| compound | case | method | out-of-plane dipole change per cell at the transition state (relative to the surface before reaction, positive outwards) [e Å] | Hirshfeld (stockholder) charge of the reacting fluorine atom in the activated complex [e] | Hirshfeld (stockholder) charge of the reacting hydrogen atom in the activated complex [e] | change in surface-normal dipole per cell with products adsorbed vs. the pre-reaction surface (outward positive) [e Å] |
|---|---|---|---|---|---|---|
| Si(100)-(2×1):F with one F per dimer atom | etch step (*O)2(*SiF)SiF + HF(g) → (*O)2SiF2 + *SiHF (HF breaking the Si-Si dimer bond; O inserted in two of its back bonds), 1.18 nm² cell | r²SCAN+rVV10 | 0.01 | -0.12 | 0.04 | 0.15 |